Calculated properties

WCo$_{5}$ (space group Cmmm, #65), +1.2% (001) biaxial strain / PBEsol+DMFT / computed bandgap 0.0 eV
C$_{12}$H$_{14}$N$_{4}$O$_{2}$ (space group P2$_{1}$/c, #14), at a pressure of 3 GPa / r2SCAN+D3(BJ) / m$_{e}$* 2.06 mₑ
Mg2Sn2SiO8 (space group C2/m) / r²SCAN / enthalpy of formation -2.3 eV per atom
Mn$_{3}$AsCl$_{2}$Br (space group Pm, #6), -1.5% (010) biaxial strain / LDA / density of states N(E) averaged over approximately E$_{F}$ ± 0.2 eV 0.738 states/eV per atom / spin polarization around the Fermi energy -88.49 % / maximum local spin moment 4.458 μ_B
K3CeAs2S8 (space group P21/c), on the lattice of K3CeP2S8 / HSE06 / net magnetic moment μ 0.1 Bohr magnetons per atom
AgGe$_{2}$Te$_{3}$ (space group C2/m, #12), C2/m ordering / mBEEF (remark: doubtful: it includes the strain energy of another functional's geometry) / total-energy difference E − E(ordered Immm) 0.201 meV per atom
Gd$_{4}$PtHg$_{2}$Ga (space group Pmmm, #47), -2.25% [010] uniaxial strain, lateral dimensions fixed / PBEsol / net magnetic moment μ 3.6 Bohr magnetons per atom
In$_{3}$BN$_{2}$Sb$_{2}$ (space group Pm, #6) / r2SCAN+D3(BJ) / enthalpy of formation -0.1 eV per atom